GaAlAs₂ (space group R3̄m)
functional: r2SCAN
in-plane ρλ product: 10.39 10⁻¹⁶ Ω m²
ρλ along the c-axis: 8.794 10⁻¹⁶ Ω m²

TaNi₂Ga (space group P4/mmm), in the VNi₂Ga lattice
functional: r2SCAN
in-plane ρλ product: 5.997 10⁻¹⁶ Ω m²
ρλ along the c-axis: 8.741 10⁻¹⁶ Ω m²

SiB (space group R3m)
functional: PBEsol
in-plane ρλ product: 6.290 10⁻¹⁶ Ω m²
ρλ along the c-axis: 6.078 10⁻¹⁶ Ω m²

TiWCu (space group I4mm)
functional: r2SCAN
in-plane ρλ product: 9.396 10⁻¹⁶ Ω m²
ρλ along the c-axis: 12.04 10⁻¹⁶ Ω m²

Sr₂RhGaN (space group P4/mmm)
functional: PBEsol
in-plane ρλ product: 15.43 10⁻¹⁶ Ω m²
ρλ along the c-axis: 7.933 10⁻¹⁶ Ω m²
Poisson's ratio (Voigt–Reuss–Hill average): 0.306
v_L (polycrystal): 4.448 km/s
polycrystalline transverse sound velocity: 2.350 km/s
Debye temperature from elastic wave velocities: 281.3 K

Ti2GaC (space group R3m)
functional: r2SCAN
in-plane ρλ product: 13.01 10⁻¹⁶ Ω m²
ρλ along the c-axis: 125.4 10⁻¹⁶ Ω m²

Ca₂Ir₂AlSi (space group P4mm)
functional: PBEsol
in-plane ρλ product: 19.35 10⁻¹⁶ Ω m²
ρλ along the c-axis: 21.62 10⁻¹⁶ Ω m²
Poisson's ratio (Voigt–Reuss–Hill average): 0.223
v_L (polycrystal): 4.450 km/s
polycrystalline transverse sound velocity: 2.658 km/s
Debye temperature from elastic wave velocities: 320.9 K

Y₂CuTe (space group R3m), in the Y₂PdTe lattice
functional: r2SCAN
in-plane ρλ product: 20.58 10⁻¹⁶ Ω m²
ρλ along the c-axis: 17.64 10⁻¹⁶ Ω m²

In2NiCu (space group P4/mmm), on the lattice of Mg2NiCu
functional: PBEsol
in-plane ρλ product: 10.71 10⁻¹⁶ Ω m²
ρλ along the c-axis: 12.11 10⁻¹⁶ Ω m²

VTaCN (space group P6̄m2)
functional: r2SCAN
in-plane ρλ product: 11.96 10⁻¹⁶ Ω m²
ρλ along the c-axis: 5.254 10⁻¹⁶ Ω m²

CaScPt₂Al (space group I4̄m2)
functional: PBEsol
in-plane ρλ product: 15.71 10⁻¹⁶ Ω m²
ρλ along the c-axis: 15.78 10⁻¹⁶ Ω m²
Poisson's ratio (Voigt–Reuss–Hill average): 0.381
v_L (polycrystal): 4.087 km/s
polycrystalline transverse sound velocity: 1.790 km/s
Debye temperature from elastic wave velocities: 221.6 K

MgPtPd₂ (space group P4/mmm)
functional: PBEsol
in-plane ρλ product: 7.224 10⁻¹⁶ Ω m²
ρλ along the c-axis: 6.029 10⁻¹⁶ Ω m²
Poisson's ratio (Voigt–Reuss–Hill average): 0.342
v_L (polycrystal): 4.557 km/s
polycrystalline transverse sound velocity: 2.231 km/s
Debye temperature from elastic wave velocities: 303.1 K

PtPd (space group P6₃/mmc)
functional: PBEsol
in-plane ρλ product: 4.236 10⁻¹⁶ Ω m²
ρλ along the c-axis: 6.524 10⁻¹⁶ Ω m²

body-centered cubic Ta, under uniaxial strain of +1% in the [001] direction
functional: LAK
in-plane ρλ product: 4.799 10⁻¹⁶ Ω m²
ρλ along the c-axis: 4.981 10⁻¹⁶ Ω m²
E(ε) − E(0): 0.697 meV per atom
longitudinal stress in uniaxial tension (+) or compression (−): 1.226 GPa

TaAu₃ (space group I4/mmm)
functional: r2SCAN
in-plane ρλ product: 16.26 10⁻¹⁶ Ω m²
ρλ along the c-axis: 15.73 10⁻¹⁶ Ω m²

RhAl (space group P4/mmm)
functional: r2SCAN
in-plane ρλ product: 17.29 10⁻¹⁶ Ω m²
ρλ along the c-axis: 17.17 10⁻¹⁶ Ω m²

Ca3Ag (space group P-6m2), on the lattice of Ca3Mg
functional: r2SCAN
in-plane ρλ product: 19.75 10⁻¹⁶ Ω m²
ρλ along the c-axis: 14.53 10⁻¹⁶ Ω m²

LaTi₂Ir₂ (space group I4/mmm)
functional: PBEsol
in-plane ρλ product: 11.99 10⁻¹⁶ Ω m²
ρλ along the c-axis: 19.28 10⁻¹⁶ Ω m²
Poisson's ratio (Voigt–Reuss–Hill average): 0.394
v_L (polycrystal): 4.265 km/s
polycrystalline transverse sound velocity: 1.782 km/s
Debye temperature from elastic wave velocities: 222.9 K

YZnP (space group P6̄m2)
functional: PBEsol
in-plane ρλ product: 70.97 10⁻¹⁶ Ω m²
ρλ along the c-axis: 56.21 10⁻¹⁶ Ω m²
Poisson's ratio (Voigt–Reuss–Hill average): 0.257
v_L (polycrystal): 5.487 km/s
polycrystalline transverse sound velocity: 3.139 km/s
Debye temperature from elastic wave velocities: 397.8 K

LaLiAuAg (space group R3m)
functional: r2SCAN
in-plane ρλ product: 16.53 10⁻¹⁶ Ω m²
ρλ along the c-axis: 19.19 10⁻¹⁶ Ω m²

TiAlC₂ (space group P3m1), in the WAlC₂ lattice
functional: r2SCAN
remark: doubtful: two programs disagree under PBEsol
in-plane ρλ product: 23.73 10⁻¹⁶ Ω m²
ρλ along the c-axis: 21.48 10⁻¹⁶ Ω m²

In (space group I4/mmm)
functional: optB86b-vdW
in-plane ρλ product: 7.402 10⁻¹⁶ Ω m²
ρλ along the c-axis: 7.475 10⁻¹⁶ Ω m²

TaNiRhZn (space group I-4m2), on the lattice of TaIrRhZn
functional: r2SCAN
remark: doubtful: two programs disagree under PBEsol
in-plane ρλ product: 25.70 10⁻¹⁶ Ω m²

ScZn2Al (space group P4/mmm)
functional: r2SCAN
in-plane ρλ product: 9.686 10⁻¹⁶ Ω m²
ρλ along the c-axis: 7.457 10⁻¹⁶ Ω m²